DFT results

## surface reaction Zn(C2H5)2Cl(ads) + RuCl3(ads) → Ru(C2H5)Cl3(ads) + Zn(C2H5)Cl(ads) on Ru(0001)
rev-vdW-DF2 results
remark: this method missed its lab check; only an estimate, as no saddle converged; a reactant or product has no intact minimum
activation barrier from the separately adsorbed reactants: 0.12 eV

## surface step CH3CH* + O* → CH2CH* + OH* on the (110) face of molybdenum
r2SCAN+rVV10//rev-vdW-DF2 results
remark: the same calculation in rev-vdW-DF2 missed its lab check
activation barrier from the separately adsorbed reactants: 1.36 eV

## reaction Rh(hfac)* + H* → Rh* + Hhfac* on Rh(211), Hhfac: hexafluoroacetylacetone (enol), hfac: hexafluoroacetylacetonate
r2SCAN+rVV10//rev-vdW-DF2 results
remark: the same calculation in rev-vdW-DF2 missed its lab check; the saddle is only one stage's, and another may be higher; DFT didn't follow the whole path; the slab's lower magnetic state isn't used
activation barrier from the separately adsorbed reactants: 1.16 eV

## surface step CH3CH* + O* → CH2CH* + OH* on the (111) face of copper
r2SCAN+rVV10//rev-vdW-DF2 results
remark: the same calculation in rev-vdW-DF2 missed its lab check
activation barrier from the separately adsorbed reactants: 0.75 eV

## *TaBr5 + *AlCl2 → *TaBr4 + *AlBrCl2 on Al-terminated Al3Ta(110)
optB88-vdW//rev-vdW-DF2 results
remark: the same calculation in rev-vdW-DF2 missed its lab check; further bonds break past the saddle; the top lies below the separated reactants or products
activation barrier from the separately adsorbed reactants: -0.04 eV

## reaction Mo((CH3)3CN)2(N(CH3)2)2* + H* → Mo((CH3)3CN)2(N(CH3)2)* + HN(CH3)2* on Mo/N-terminated β-Mo2N(001)
r2SCAN+rVV10//rev-vdW-DF2 results
remark: the same calculation in rev-vdW-DF2 missed its lab check; the program warned about an electronic state; the saddle is only one stage's, and another may be higher; DFT didn't follow the whole path
activation barrier from the separately adsorbed reactants: 1.79 eV

## reaction Ni(Me-amd)* + H* → Ni* + HMe-amd* on Ni(111), HMe-amd: N,N'-dimethylacetamidine, Me-amd: N,N'-dimethylacetamidinate
RPBE//rev-vdW-DF2 results
activation barrier from the separately adsorbed reactants: 1.15 eV

## reaction H2* + Cl* → HCl* + H* on Ir(111) precovered with 5.8 I per nm², supercell area of 1.03 nm²
rev-vdW-DF2 results
remark: this method missed its lab check on clean surfaces' barriers; an adsorbed state may be short-lived; only a state on top of the layer, and a chemisorbed one may have been missed
activation barrier from the separately adsorbed reactants: 0.61 eV

## surface reaction Al(C2H5)3* + TiBr4* → Al(C2H5)3Br* + TiBr3* on the Al-terminated γ-TiAl(110) surface
r2SCAN+rVV10//rev-vdW-DF2 results
remark: the same calculation in rev-vdW-DF2 missed its lab check; the saddle is only one stage's, and another may be higher; DFT didn't follow the whole path; the slab's lower magnetic state isn't used
activation barrier from the separately adsorbed reactants: 0.85 eV

## NH3* + Cl* → NH2* + HCl* on Al-terminated RuAl(100)
r2SCAN+rVV10//rev-vdW-DF2 results
remark: the same calculation in rev-vdW-DF2 missed its lab check; a lower minimum lies just before the saddle
activation barrier from the separately adsorbed reactants: 1.78 eV

## the reaction NH3* + Cl* → NH2* + HCl* on Si-terminated MnP-type RhSi(011) (axes b < a < c)
RPBE//rev-vdW-DF2 results
remark: a lower minimum lies just before the saddle
activation barrier from the separately adsorbed reactants: 1.27 eV

## reaction HCl* + O* → OH* + Cl* on Ni/Si-terminated NiSi(111) precovered with 10.4 O per nm², supercell area of 1.16 nm²
r2SCAN+rVV10//rev-vdW-DF2 results
remark: the same calculation in rev-vdW-DF2 missed its lab check on clean surfaces' barriers; the surface itself rearranges; the layer rearranges into a lower form than its reference; the layer has a lower arrangement that the search missed; the layer rearranges into a higher form than its reference, and a lower one may exist; the search may have missed a lower arrangement of the layer; may include a further rebuilding of the surface; the top lies below the separated reactants or products
activation barrier from the separately adsorbed reactants: -0.22 eV

## reaction Ti(N(CH3)2)2Cl2* + SiI3* → Ti(N(CH3)2)2Cl* + SiClI3* on Si-terminated C54-TiSi2(111)
r2SCAN+rVV10//rev-vdW-DF2 results
remark: the same calculation in rev-vdW-DF2 missed its lab check; a lower path, on which other bonds change too, may exist; further bonds break past the saddle
activation barrier from the separately adsorbed reactants: 1.73 eV

## the reaction NiCl2* + SiH3* → NiCl* + SiH3Cl* on Ni-terminated δ-Ni2Si(100) (axes b < a < c)
rev-vdW-DF2 results
remark: this method missed its lab check; further bonds break past the saddle
activation barrier from the separately adsorbed reactants: 1.07 eV

## the reaction MoO2Br2* + SiH3* → MoO2Br* + SiH3Br* on Si-terminated tetragonal MoSi2(112)
optB88-vdW//rev-vdW-DF2 results
remark: the same calculation in rev-vdW-DF2 missed its lab check
activation barrier from the separately adsorbed reactants: 1.06 eV

## the reaction Al(CH3)2* + NiCl2* → Al(CH3)2Cl* + NiCl* on Al/Ni-terminated NiAl(110)
r2SCAN+rVV10//rev-vdW-DF2 results
remark: the same calculation in rev-vdW-DF2 missed its lab check; the saddle is only one stage's, and another may be higher; DFT didn't follow the whole path
activation barrier from the separately adsorbed reactants: 0.34 eV